Computed values

Within DFT-PBEsol, Th2PbSb (R-3m) is found to have an ω<sub>log</sub> of 9.9 meV and a λ⟨ω²⟩ of 35 meV². Within DFT-r2SCAN, CsAu2F7 (C2) is found to have a calculated direct band gap of 2.55 eV. Within DFT-PBEsol, RhZn<sub>2</sub> (Cmcm) is found to have a 300 K nanowire resistivity for a square cross section 8 nm on a side of 11.8 μΩ cm. ordered Na<sub>0.5</sub>Li<sub>0.5</sub>NO<sub>3</sub> (P2<sub>1</sub>/c) was studied in DFT-r2SCAN, where its volume equals 10.8 Å³/atom. Within DFT-PBEsol, BaPd<sub>2</sub>Ge<sub>2</sub> (I4/mmm) is found to have a ρ<sub>calc</sub> of 7.77 g/cc and an electronic DOS g(E<sub>F</sub>) of 0.65 per eV per atom. Within r²SCAN+rVV10, NaCl-type TlBr is found to have a ρ<sub>calc</sub> of 6.56 g/cc and an atomization energy per atom of 2.84 eV/atom. In experiments on TlBr (Pm-3m), the cohesive energy is 2.4 eV per atom. In experiments on TlBr (cubic, Pm-3m), the density is 7.557 g/cm³ (290.3 K). Within DFT-r2SCAN, ScTlPo<sub>2</sub> (R-3m) is found to have a net spin moment of 0.00 Bohr magnetons per atom. Within DFT-r2SCAN, CaMgHf2N4 (R-3m) is found to have a volume of 12.1 Å³/atom.